Simulation summary

Q: What does GGA-PBEsol give for Sc4In2GaAlN8 [Cm] (+4.5% uniaxial strain along [010])?
A: The lattice constant a is 20.25 Å, the lattice constant b is 3.295 Å, the lattice constant c is 5.414 Å, the density is 5.694 g/cm³, the mean distance to the nearest neighbour is 2.132 Å and the shortest distance from N to its first shell of neighbours is 2.043 Å.

Task: estimate the GGA-PBEsol result for SrTi$_2$GeO$_6$ [P4/mmm] (at a pressure of 2 GPa).
Answer: lattice constant a 3.854 Å, lattice constant c 7.697 Å, density 5.114 g/cm³ and mean distance to the nearest neighbour 2.079 Å